{"formula": "BaSe2F10", "sg": "C2/c", "case": "hole-type charge carriers", "xc": "r2SCAN with spin–orbit coupling", "Seebeck coefficient at 300 K (doping 1e+18 per cm³) [μV/K]": 755, "Seebeck coefficient at 300 K (doping 1e+19 per cm³) [μV/K]": 556, "Seebeck coefficient at 300 K (doping 1e+20 per cm³) [μV/K]": 359, "Seebeck coefficient at 300 K (doping 1e+21 per cm³) [μV/K]": 166}
{"formula": "Pb2C2O4Cl2", "sg": "C2/m", "case": "hole-type charge carriers", "xc": "r2SCAN with spin–orbit coupling", "Seebeck coefficient at 300 K (doping 1e+18 per cm³) [μV/K]": 720, "Seebeck coefficient at 300 K (doping 1e+19 per cm³) [μV/K]": 522, "Seebeck coefficient at 300 K (doping 1e+20 per cm³) [μV/K]": 325, "Seebeck coefficient at 300 K (doping 1e+21 per cm³) [μV/K]": 142}
{"formula": "CaTiB2O6", "sg": "R-3", "case": "n-type conduction", "xc": "HSE06 with spin–orbit coupling", "remark": "The electrons are so heavy that they may hop rather than move in bands, which the calculation assumes", "Seebeck coefficient at 300 K (doping 1e+18 per cm³) [μV/K]": -792, "Seebeck coefficient at 300 K (doping 1e+19 per cm³) [μV/K]": -594, "Seebeck coefficient at 300 K (doping 1e+20 per cm³) [μV/K]": -396, "Seebeck coefficient at 300 K (doping 1e+21 per cm³) [μV/K]": -206}
{"formula": "AlAgGeSe4", "sg": "I-4", "case": "hole-type charge carriers", "xc": "r2SCAN with spin–orbit coupling", "Seebeck coefficient at 300 K (doping 1e+18 per cm³) [μV/K]": 695, "Seebeck coefficient at 300 K (doping 1e+19 per cm³) [μV/K]": 497, "Seebeck coefficient at 300 K (doping 1e+20 per cm³) [μV/K]": 305, "Seebeck coefficient at 300 K (doping 1e+21 per cm³) [μV/K]": 134}